{"formula": "monoclinic HfO₂", "case": "palladium substitutional on hafnium, charge +2, spin 1, about C1 symmetry, nucleus: O with 3 Hf at 2.03 to 2.19 Å, 2.7 Å from the atom with the most spin", "xc": "r2SCAN on HSE06 geometries", "remark": "in a test radical the isotropic part was over 25% off the all-electron value", "¹⁷O Fermi contact term [MHz]": -8.32, "A_dip(¹⁷O) (A∥ = A_iso + 2A_dip) [MHz]": -7.36}
{"formula": "monoclinic ZrO₂", "sg": "P2₁/c", "case": "scandium-hydrogen pair (Sc_Zr–Hᵢ), charge +1, spin 1/2, about C1 symmetry, nucleus: O with 2 Zr at 2.18 to 2.21 Å and 1 Sc at 2.27 Å, with the most spin", "xc": "PBEsol on HSE06 geometries", "remark": "a lower, rearranged state exists", "¹⁷O Fermi contact term [MHz]": -19.0, "A_dip(¹⁷O) (A∥ = A_iso + 2A_dip) [MHz]": -75.5, "nuclear quadrupole coupling constant of ¹⁷O [MHz]": -8.32, "net unpaired spin inside the atomic Voronoi polyhedron [electrons]": 0.520}
{"formula": "alpha-Al2O3", "sg": "R-3c", "case": "N on O's site next to Zn on Al's site, charge +1, spin 1/2, about C1 symmetry, nucleus: O with 4 Al at 1.85 to 2.01 Å, 2.59 Å from the atom with the most spin", "xc": "r2SCAN on HSE06 geometries", "remark": "this charge is never the stable one; in a test radical the isotropic part was over 25% off the all-electron value", "¹⁷O Fermi contact term [MHz]": -18.0, "A_dip(¹⁷O) (A∥ = A_iso + 2A_dip) [MHz]": -8.90}
{"formula": "HfZrO4", "sg": "Pc", "case": "Ga on Hf's site next to Y on Zr's site, polar orthorhombic phase, Hf and Zr in alternate (001) planes, charge -1, spin 1/2, about C1 symmetry, nucleus: O with 1 Hf at 2.04 Å, 1 Ga at 2.06 Å and 1 Zr at 2.19 Å, 2.58 Å from the atom with the most spin", "xc": "r2SCAN on HSE06 geometries", "remark": "this charge is never the stable one; in a test radical the isotropic part was over 25% off the all-electron value", "¹⁷O Fermi contact term [MHz]": -19.0, "A_dip(¹⁷O) (A∥ = A_iso + 2A_dip) [MHz]": -16.7}
{"formula": "monoclinic Ga₂O₃", "case": "palladium substitutional on gallium, charge 0, spin 1/2, on the Ga site with 6 O at a mean 2.00 Å, about C1 symmetry, nucleus: O with 3 Ga at 1.88 to 2.10 Å and 1 Pd at 2.06 Å, 2.06 Å from the atom with the most spin", "xc": "DD-PBE0 on HSE06 geometries", "¹⁷O Fermi contact term [MHz]": -20.4, "A_dip(¹⁷O) (A∥ = A_iso + 2A_dip) [MHz]": -4.77, "nuclear quadrupole coupling constant of ¹⁷O [MHz]": -2.94, "net unpaired spin inside the atomic Voronoi polyhedron [electrons]": 0.024}
{"formula": "α-quartz GeO2", "sg": "P3121", "case": "Al on Ge's site next to Si on Ge's site, charge +1, spin 1, about C1 symmetry, nucleus: O with 1 Al at 1.84 Å and 1 Ge at 1.86 Å, with the most spin", "xc": "HSE", "¹⁷O Fermi contact term [MHz]": -24.9, "A_dip(¹⁷O) (A∥ = A_iso + 2A_dip) [MHz]": -64.2, "nuclear quadrupole coupling constant of ¹⁷O [MHz]": -13.4, "asymmetry parameter of the electric-field-gradient (EFG) tensor": 0.69, "net unpaired spin inside the atomic Voronoi polyhedron [electrons]": 0.864, "site-projected net spin of s character (PAW sphere) [electrons]": 0.013}
{"formula": "MgO", "case": "fluorine-vacancy pair (F_O–V_Mg), charge +2, spin 3/2, about C2v symmetry, nucleus: O with 6 Mg at 2.08 to 2.14 Å, 2.93 Å from the atom with the most spin, mean of 4 alike", "xc": "r2SCAN on HSE06 geometries", "remark": "HSE06, which gave the structure, may spread the hole too far; in a test radical the isotropic part was over 25% off the all-electron value", "¹⁷O Fermi contact term [MHz]": -1.39, "A_dip(¹⁷O) (A∥ = A_iso + 2A_dip) [MHz]": -2.14}
{"formula": "hafnon (HfSiO₄)", "case": "iron substitutional on hafnium, charge +1, spin 7/2, about C1 symmetry, nucleus: O with 1 Si at 1.66 Å and 1 Hf at 2.13 Å, 2.82 Å from the atom with the most spin", "xc": "r2SCAN on HSE06 geometries", "remark": "in a test radical the isotropic part was over 25% off the all-electron value", "¹⁷O Fermi contact term [MHz]": -11.5, "A_dip(¹⁷O) (A∥ = A_iso + 2A_dip) [MHz]": -14.1}